DFT results

- bilayer of MoSiGeN4 (N-Si-N-Mo-N-Ge-N from the bottom) on MoSi2N4 midway between AbBcBbA BcCaCcB and AbBcBbA CaAbAaC stacking, anion positions in capital letters, lowest plane first, strained to remove the lattice mismatch: DFT (LDA) (remark: not checked against measurements) energy relative to AbBcBbA BcCaCcB stacking 10.60 meV per unit cell, interlayer separation measured between the facing planes of atoms 3.102 Å, potential step (top vacuum minus bottom vacuum) -568.0 mV